Calculations on a neutral Cu-on-Ti antisite defect (CuTi) (6-fold site) in Ti₁₀CuSb₅ (C2, #5) (32-atom supercell, elemental reference states) with r2SCAN yield an energy of formation of 1.46 eV. Calculations on a neutral vacancy on the Cu sublattice (VCu) in Ag₃CuI₄ (I4̄2m, #121) (32-atom supercell, elemental reference states) with r2SCAN yield an energy of formation of 0.19 eV. With N12, we obtain for neutral interstitial Th (Thᵢ) in ThS₂ (Fm3̄m, #225) (S-rich environment, 48 atoms per supercell) an energy of formation of 5.39 eV. Calculations on a neutral vacancy on the Rb sublattice (VRb) in RbMnSe₂ (I4̄m2, #119) (36-atom supercell, elemental reference states) with PBEsol yield an energy of formation of 2.35 eV. With LAK, we obtain for a neutral vacancy on the Se sublattice (VSe) (site 4 of 6) in In₂Ga₂SSe₃ (P1, #1) (32-atom supercell, elemental reference states) (remark: doubtful: it includes the strain energy of another functional's geometry) an energy of formation of 2.25 eV. Calculations on a neutral vacancy on the I sublattice (VI) in Mo₃Se₃I (R3̄, #148) (28-atom supercell, elemental reference states) with optB88-vdW (remark: doubtful: it includes the strain energy of another functional's geometry) yield an energy of formation of 3.05 eV. With r2SCAN+SOC, we obtain for a neutral vacancy on the N sublattice (VN) (next to 1 Hf and 5 Ti) in HfTi₄C₂N₃ (C2/m, #12) (30-atom supercell, elemental reference states) (remark: doubtful: it includes the strain energy of another functional's geometry) an energy of formation of 3.14 eV. With PBEsol, we obtain for a neutral vacancy on the Cs sublattice (VCs) in CsPS₃ (Immm, #71) (40-atom supercell, elemental reference states) an energy of formation of 4.12 eV.